[LAK on r2SCAN geometries] amorphous 2:3:1 indium-gallium-zinc oxide, O atom (bonded to 1 In and 2 Ga; 3.94 Å from the defect) at an O vacancy (charge 0; the missing O was bonded to 2 In, 1 Ga and 1 Zn; nearest metals Zn at 1.4 Å, In at 1.8 Å, In at 2.3 Å, Ga at 2.7 Å and Ga at 3.8 Å) (remark: such values missed their lab check; a learned potential made the glass): quadrupole coupling C_Q of ¹⁷O = 4.92 MHz
[r²SCAN] amorphous Ga-Zn-O with Ga:Zn = 1:1, O atom (bonded to 1 Ga and 2 Zn at 1.82 to 2.00 Å), defect-free, quenched sample 8 (remark: such values missed their lab check; a learned potential made the glass): quadrupole coupling C_Q of ¹⁷O = 5.49 MHz, field-gradient asymmetry η = 0.33
[HSE06 on r2SCAN geometries] amorphous In2O3 (a-In2O3), O atom (bonded to 3 In; 3.13 Å from the defect) at interstitial H (charge +1; as a hydroxyl; nearest metals In at 2.6 Å, In at 2.7 Å, In at 3.1 Å, In at 3.3 Å and In at 3.4 Å) (remark: such values missed their lab check; a learned potential made the glass; includes a lasting rearrangement of the glass): quadrupole coupling C_Q of ¹⁷O = 4.07 MHz
[LAK on r2SCAN geometries] amorphous In-Ga-O with In:Ga = 1:1, O atom (bonded to 2 In and 1 Ga; 3.65 Å from the defect) at interstitial H (charge -1; as a hydroxyl; nearest metals Ga at 2.5 Å, In at 2.5 Å, In at 2.7 Å, In at 2.7 Å and In at 2.8 Å) (remark: such values missed their lab check; a learned potential made the glass; it may ionize in a larger cell; metals trap two of the electrons, and in HSE06 such forms are almost never as stable as charge +1; includes a lasting rearrangement of the glass): quadrupole coupling C_Q of ¹⁷O = 2.79 MHz
[HSE06 on r2SCAN geometries] amorphous 10:1:1 indium-gallium-zinc oxide, O atom (bonded to 3 In; 2.53 Å from the defect) at interstitial H (charge -1; as H on metal; nearest metals In at 1.7 Å, In at 2.0 Å, In at 3.1 Å, In at 3.5 Å and Ga at 3.7 Å) (remark: such values missed their lab check; a learned potential made the glass; usually not the lowest form at this charge): quadrupole coupling C_Q of ¹⁷O = 3.74 MHz
[r²SCAN] amorphous In-Ga-O with In:Ga = 3:1, O atom (bonded to 3 In; 3.93 Å from the defect) at interstitial H (charge -1; as a hydroxyl; nearest metals In at 2.5 Å, In at 2.5 Å, In at 2.8 Å, In at 3.0 Å and In at 3.3 Å) (remark: such values missed their lab check; a learned potential made the glass; it may ionize in a larger cell; metals trap two of the electrons, and in HSE06 such forms are almost never as stable as charge +1; includes a lasting rearrangement of the glass): quadrupole coupling C_Q of ¹⁷O = 4.00 MHz, field-gradient asymmetry η = 0.46
[HSE06 on r2SCAN geometries] amorphous In-Ga oxide (In:Ga = 1:5), O atom (bonded to 3 Ga; 2.73 Å from the defect) at an O vacancy (charge 0; the missing O was bonded to 3 Ga; nearest metals Ga at 1.5 Å, Ga at 1.6 Å, Ga at 2.1 Å, Ga at 3.3 Å and Ga at 3.4 Å) (remark: such values missed their lab check; a learned potential made the glass): quadrupole coupling C_Q of ¹⁷O = 5.62 MHz
[HSE06 on r2SCAN geometries] amorphous Ga-Zn-O with Ga:Zn = 2:1, O atom (bonded to 2 Ga and 1 Zn; 2.54 Å from the defect) at an O vacancy with one H 3.5 Å away (charge -1; as H on metal; the missing O was bonded to 2 Ga and 1 Zn; the metals nearest to the vacant site are Ga at 1.3 Å, Ga at 1.8 Å, Zn at 2.1 Å, Ga at 3.2 Å and Ga at 3.5 Å) (remark: such values missed their lab check; a learned potential made the glass; metals trap two of the electrons): quadrupole coupling C_Q of ¹⁷O = 4.33 MHz
[r²SCAN] amorphous In-Zn-O with In:Zn = 5:1, O atom (bonded to 2 In and 1 Zn; 2.90 Å from the defect) at an O vacancy (charge 0; the missing O was bonded to 2 In and 2 Zn; nearest metals In at 1.6 Å, Zn at 1.9 Å, In at 2.2 Å, Zn at 2.7 Å and In at 3.8 Å) (remark: such values missed their lab check; a learned potential made the glass; it may ionize in a larger cell): quadrupole coupling C_Q of ¹⁷O = 5.10 MHz, field-gradient asymmetry η = 0.30
[r²SCAN] amorphous 1:1:2 indium-gallium-zinc oxide, O atom (bonded to 1 Ga and 3 Zn at 1.83 to 2.05 Å), defect-free, quenched sample 7 (remark: such values missed their lab check; a learned potential made the glass): quadrupole coupling C_Q of ¹⁷O = -1.89 MHz, field-gradient asymmetry η = 0.47
[LAK on r2SCAN geometries] amorphous Ga-Zn oxide (Ga:Zn = 1:2), O atom (bonded to 1 Ga and 3 Zn; 2.51 Å from the defect) at an O vacancy (charge 0; the missing O was bonded to 1 Ga and 3 Zn; nearest metals Zn at 1.4 Å, Ga at 1.7 Å, Zn at 1.9 Å, Zn at 2.4 Å and Zn at 3.4 Å) (remark: such values missed their lab check; a learned potential made the glass; the sign means little, as η is near 1): quadrupole coupling C_Q of ¹⁷O = -2.03 MHz
[r²SCAN] amorphous In-Ga-Zn oxide (In:Ga:Zn = 1:4:1), O atom (bonded to 2 In and 2 Ga; 2.94 Å from the defect) at an O vacancy (charge 0; the missing O was bonded to 2 Ga and 1 Zn; nearest metals Ga at 1.5 Å, Ga at 1.6 Å, Zn at 2.2 Å, Zn at 3.6 Å and Zn at 3.6 Å) (remark: such values missed their lab check; a learned potential made the glass): quadrupole coupling C_Q of ¹⁷O = 4.83 MHz, field-gradient asymmetry η = 0.86
[r²SCAN] amorphous 3:2:1 indium-gallium-zinc oxide, O atom (bonded to 2 In, 1 Ga and 1 Zn; 2.95 Å from the defect) at an O vacancy holding one H (charge -1; as H on metal; the missing O was bonded to 2 In and 1 Ga; nearest metals Ga at 1.9 Å, In at 2.3 Å, In at 2.3 Å, In at 3.3 Å and In at 3.5 Å) (remark: such values missed their lab check; a learned potential made the glass; it may ionize in a larger cell; metals trap two of the electrons, and in HSE06 such forms are almost never as stable as charge +1): quadrupole coupling C_Q of ¹⁷O = 3.10 MHz, field-gradient asymmetry η = 0.45
[r²SCAN] amorphous Ga-Zn oxide (Ga:Zn = 5:1), O atom (bonded to 1 Ga and 2 Zn; 3.73 Å from the defect) at an O vacancy with one H 2.0 Å away (charge -1; as H on metal; the missing O was bonded to 3 Ga; the metals nearest to the vacant site are Ga at 1.2 Å, Ga at 1.5 Å, Ga at 2.9 Å, Ga at 3.3 Å and Ga at 3.5 Å) (remark: such values missed their lab check; a learned potential made the glass; metals trap two of the electrons; includes a lasting rearrangement of the glass): quadrupole coupling C_Q of ¹⁷O = 4.21 MHz, field-gradient asymmetry η = 0.38
[HSE06 on r2SCAN geometries] amorphous In-Zn-O with In:Zn = 2:1, O atom (bonded to 3 In and 1 Zn; 2.68 Å from the defect) (the higher in coupling of 2 such) at an O vacancy holding two H (charge 0; as two H on metals; the missing O was bonded to 4 In; nearest metals In at 1.9 Å, In at 2.1 Å, In at 2.4 Å, In at 2.6 Å and In at 3.4 Å) (remark: such values missed their lab check; a learned potential made the glass): quadrupole coupling C_Q of ¹⁷O = 4.93 MHz
[r²SCAN] amorphous In-Ga-Zn oxide (In:Ga:Zn = 2:1:2), O atom (bonded to 1 In and 3 Zn at 2.00 to 2.19 Å), defect-free, quenched sample 7 (remark: such values missed their lab check; a learned potential made the glass): quadrupole coupling C_Q of ¹⁷O = -2.54 MHz, field-gradient asymmetry η = 0.76
[LAK on r2SCAN geometries] amorphous Ga2O3, O atom (bonded to 3 Ga; 3.30 Å from the defect) at an O vacancy (charge 0; the missing O was bonded to 4 Ga; nearest metals Ga at 1.2 Å, Ga at 1.7 Å, Ga at 2.2 Å, Ga at 2.5 Å and Ga at 3.5 Å) (remark: such values missed their lab check; a learned potential made the glass): quadrupole coupling C_Q of ¹⁷O = 4.95 MHz
[r²SCAN] amorphous In-Zn-O with In:Zn = 1:2, O atom (bonded to 1 In and 3 Zn at 1.94 to 2.22 Å), defect-free, quenched sample 7 (remark: such values missed their lab check; a learned potential made the glass): quadrupole coupling C_Q of ¹⁷O = 3.87 MHz, field-gradient asymmetry η = 0.36
[HSE06 on r2SCAN geometries] amorphous In-Zn-O with In:Zn = 1:3, O atom (bonded to 4 Zn; 2.97 Å from the defect) at an O vacancy (charge 0; the missing O was bonded to 4 Zn; nearest metals Zn at 1.2 Å, Zn at 1.5 Å, Zn at 2.6 Å, Zn at 3.0 Å and Zn at 3.0 Å) (remark: such values missed their lab check; a learned potential made the glass; it may ionize in a larger cell; includes a lasting rearrangement of the glass): quadrupole coupling C_Q of ¹⁷O = -2.40 MHz
[LAK on r2SCAN geometries] amorphous In-Ga-O with In:Ga = 1:2, O atom (bonded to 1 In and 2 Ga; 2.63 Å from the defect) (the higher in coupling of 2 such) at an O vacancy holding two H (charge 0; as two H on metals; the missing O was bonded to 3 Ga; nearest metals Ga at 1.9 Å, Ga at 2.3 Å, Ga at 2.4 Å, Ga at 2.9 Å and Ga at 3.0 Å) (remark: such values missed their lab check; a learned potential made the glass): quadrupole coupling C_Q of ¹⁷O = 3.87 MHz
[LAK on r2SCAN geometries] amorphous In-Ga-O with In:Ga = 2:1, O atom (bonded to 3 In and 1 Ga; 3.69 Å from the defect) at an O vacancy holding one H (charge -1; as H on metal; the missing O was bonded to 1 In and 2 Ga; nearest metals In at 1.5 Å, Ga at 2.1 Å, Ga at 2.1 Å, In at 3.2 Å and Ga at 3.4 Å) (remark: such values missed their lab check; a learned potential made the glass; the structure isn't a minimum in HSE06; it may ionize in a larger cell; metals trap two of the electrons, and in HSE06 such forms are almost never as stable as charge +1): quadrupole coupling C_Q of ¹⁷O = 2.47 MHz
[LAK on r2SCAN geometries] amorphous In-Ga-Zn oxide (In:Ga:Zn = 1:3:6), O atom (bonded to 1 In, 1 Ga and 2 Zn; 2.94 Å from the defect) at interstitial H (charge +1; as a hydroxyl; nearest metals Zn at 2.3 Å, Zn at 2.4 Å, Ga at 2.5 Å, Zn at 2.6 Å and Ga at 2.7 Å) (remark: such values missed their lab check; a learned potential made the glass; the sign means little, as η is near 1): quadrupole coupling C_Q of ¹⁷O = -2.56 MHz
[HSE06 on r2SCAN geometries] amorphous In-Zn-O with In:Zn = 1:5, O atom (bonded to 1 In and 3 Zn; 3.91 Å from the defect) at an O vacancy (charge 0; the missing O was bonded to 2 In and 2 Zn; nearest metals In at 1.7 Å, Zn at 1.9 Å, Zn at 2.1 Å, In at 2.9 Å and Zn at 3.2 Å) (remark: such values missed their lab check; a learned potential made the glass; it may ionize in a larger cell): quadrupole coupling C_Q of ¹⁷O = 1.34 MHz
[HSE06 on r2SCAN geometries] amorphous 3:1:1 indium-gallium-zinc oxide, O atom (bonded to 1 In and 2 Ga at 1.82 to 2.08 Å), defect-free, quenched sample 8 (remark: such values missed their lab check; a learned potential made the glass): quadrupole coupling C_Q of ¹⁷O = 6.02 MHz
[r²SCAN] amorphous Ga-Zn-O with Ga:Zn = 1:5, O atom (bonded to 1 Ga and 3 Zn; 3.07 Å from the defect) at an O vacancy (charge 0; the missing O was bonded to 1 Ga and 3 Zn; nearest metals Zn at 1.5 Å, Zn at 1.6 Å, Zn at 1.6 Å, Ga at 2.6 Å and Zn at 3.2 Å) (remark: such values missed their lab check; a learned potential made the glass): quadrupole coupling C_Q of ¹⁷O = -2.96 MHz, field-gradient asymmetry η = 0.35
[HSE06 on r2SCAN geometries] amorphous 4:1:1 indium-gallium-zinc oxide, O atom (bonded to 3 In and 1 Zn; 2.37 Å from the defect) at an O vacancy holding two H (charge 0; as two H on metals; the missing O was bonded to 3 In; nearest metals In at 2.1 Å, In at 2.2 Å, In at 2.2 Å, In at 3.0 Å and In at 3.4 Å) (remark: such values missed their lab check; a learned potential made the glass; the sign means little, as η is near 1): quadrupole coupling C_Q of ¹⁷O = 2.60 MHz
[HSE06 on r2SCAN geometries] amorphous 1:2:1 indium-gallium-zinc oxide, O atom (bonded to 1 In and 2 Ga at 1.85 to 2.35 Å), defect-free, quenched sample 5 (remark: such values missed their lab check; a learned potential made the glass): quadrupole coupling C_Q of ¹⁷O = 6.18 MHz
[r²SCAN] amorphous 2:1:3 indium-gallium-zinc oxide, O atom (of a hydroxyl; neighbours Zn at 2.05 Å (which has 4 O), In at 2.20 Å (6 O), In at 2.50 Å (6 O); H at 0.970 Å; 0.97 Å from the defect) at interstitial H (charge +1; as a hydroxyl; nearest metals Zn at 2.4 Å, In at 2.5 Å, Zn at 2.7 Å, In at 2.7 Å and Ga at 3.0 Å) (remark: such values missed their lab check; a learned potential made the glass; includes a lasting rearrangement of the glass): quadrupole coupling C_Q of ¹⁷O = -6.13 MHz, field-gradient asymmetry η = 0.19